Simulation summary

cubic perovskite ZnKF₃, biaxially strained by -1.5% in the (001) plane by DFT (PBEsol) => energy relative to the unstrained cell 3.513 meV/atom, mean in-plane stress, positive in tension -2.456 GPa
Al₆Ru₃TiHf₂ (Imm2, #44) by r2SCAN meta-GGA => volume 15 Å³ per atom
B₃AsPSb (Cm, #8) by DFT (PBEsol) => highest zone-centre vibration of the computed cell 761.1 cm⁻¹, energy of mixing from B3As2Sb and B3P2Sb in the Imm2 structure 3.051 meV/atom
ordered TlCd₀.₅Zn₀.₅F₃ (P4/mmm, #123), biaxially strained by +2.4% in the (001) plane by optB88-vdW => calculated band gap 3.8 eV
Sn₂Sc₆O (Fm3̄m, #225) by DFT (PBEsol) => energy of formation -1.1 eV per atom
TlRb₂I₃ (Immm, #71), biaxially strained by +0.75% in the (001) plane by HSE06 hybrid DFT => lattice constant a 5.224 Å, lattice constant b 7.382 Å, lattice constant c 15.47 Å, density 4.210 g/cm³, mean distance to the nearest neighbour 3.637 Å, shortest distance from Tl to its first shell of neighbours 3.598 Å
SnAg₂Cu (I4/mmm, #139) by HSE06 hybrid DFT => lowest optical phonon at the zone centre (negative if imaginary) 77.59 cm⁻¹
Al₂BAs₃ (P3m1, #156) by PBEsol on HSE06 bands with spin–orbit coupling => electron mobility at 300 K (mean over directions) 1594 cm²/(V s), electron mobility at 300 K (in the basal plane) 2049 cm²/(V s), electron mobility at 300 K (along c) 683.0 cm²/(V s), electron mobility at 300 K (in the strained plane, on average) 2049 cm²/(V s), electron mobility at 300 K (normal to the strained plane) 683.0 cm²/(V s), hole mobility at 300 K (mean over directions) 449.9 cm²/(V s)